Formula; Space group; Case; Theory; Work function [eV]
Sr3Cu2Ga7; No. 12; (100) facet, 9.1 Å thick film; PBEsol; 3.22